Computed values

r2SCAN predicts that hR24-tungsten triboride has a mass density of 9.82 g/cm³, an energy relative to the most stable decomposition products of -23 meV/atom, a cohesive energy of 6.95 eV atom⁻¹ and a DOS at the Fermi level of 0.09 per eV per atom.
r²SCAN+rVV10 gives HfSnS3 (hafnium tin sulfide) [Pnma, #62] a computed smallest direct band-gap energy Eg,dir of 1.40 eV.
r²SCAN+rVV10 predicts that Cs3BiTe3 (cesium bismuth telluride) [P2_13, #198] has a formation energy per atom of -0.99 eV atom⁻¹.
vdW-DF-cx gives SiSe [Cmc21] a formation energy per atom of -0.26 eV atom⁻¹.
r2SCAN gives intermetallic Mg3Pt6HgGa2 [P3, #143] a net magnetic moment μ of 0.00 μB/atom.
r2SCAN gives MgGa2GeN4 [I-42m, #121] a net magnetic moment μ of 0.00 μB/atom.
r2SCAN gives SnIrBr5 [Pnma] (no spin) a formation energy per atom of -0.60 eV atom⁻¹.
r2SCAN predicts that intermetallic MgNi3In2 [P-3m1, #164] has a formation energy per atom of -0.17 eV atom⁻¹.
r²SCAN+U predicts that Li4Bi2WO10 (lithium bismuth tungsten oxide) [Pc, #7] has a weight fraction released as O2 in the first step of 2.0 %.
PBEsol gives CsSc20S22 (cesium scandium sulfide) [Pmm2, #25] a mass density of 3.57 g/cm³, an energy relative to the most stable decomposition products of 18 meV/atom and a DOS at the Fermi level of 0.45 per eV per atom.
r²SCAN+rVV10 gives KSr2LaGe2Se2S6 [P-1] (no spin) a mass density of 3.82 g/cm³ and a cohesive energy of 4.47 eV atom⁻¹.
r²SCANh gives AgIn(SO4)2 [C2/m, #12] a net magnetic moment μ of 0.00 μB/atom.
the study of doping limits (r²SCAN, against HSE06's band edges) predicts that Cs6LiGa4NbS12 [C2] has a VBM-referenced Fermi energy at the hole-doping limit of 0.85 eV and an n-type Fermi-level pinning position below the conduction band edge of 0.86 eV.
r²SCAN+rVV10 gives Bi2ThO4Te(103) surface [P4/mmm, #123] an E_surf of 0.76 J/m^2.
HSEsol gives Cs17Pr18AuS36 (cesium praseodymium gold sulfide) [P3m1, #156] (remark: 4f moments left out) a net magnetic moment μ of 0.00 μB/atom.
G0W0 from r²SCAN gives NiAlO(AsO4) [C2/c, #15] (start: r²SCAN) a QP gap Eg from r2SCAN-based G0W0 of 4.98 eV, a spin-conserving Eg^dir (G0W0/r²SCAN) of 4.98 eV, an exchange splitting of the conduction band minimum from G0W0 on top of r2SCAN of 0.00 eV and an exchange splitting of the valence band maximum from G₀W₀ on top of r²SCAN of 0.00 eV.
HSE06 predicts that Zn2AlPN4 [Pc, #7] has a cell volume per atom of 10.4 Å^3/atom.
r2SCAN gives Sc3ZrGaSi2Te(010) surface [Cmcm, #63] an E_surf of 0.09 J/m^2.
LDA against the same mixture relaxed again gives tantalum monosulfide (TaS) [P-6m2, #187] (compare: mixture) a LDA decomposition energy (compound minus competing-phase mixture) of 99 meV/atom.
rev-vdW-DF2 gives In2Ti3O7 (indium titanium oxide) [P2_1/m, #11] a net magnetic moment μ of 0.00 μB/atom.
r²SCAN+rVV10 predicts that a neutral v_{Cd} center in Mg2Cd3TeS4 [I-4m2, #119] (remark: unsure) has a change in total supercell magnetisation on introducing a vacancy of 0.00 μB.
r²SCAN+rVV10 predicts that Sr2MnTiO6 (strontium manganese titanium oxide) [Fm-3m, #225] has a mass density of 5.50 g/cm³, an energy relative to the most stable decomposition products of -5 meV/atom and a cohesive energy of 6.06 eV atom⁻¹.
r2SCAN predicts that KMnAs4 (potassium manganese arsenide) [C2, #5] has a net magnetic moment μ of 0.00 μB/atom.
r2SCAN gives CaCoC2 [Cmcm] a formation energy per atom of -0.10 eV atom⁻¹.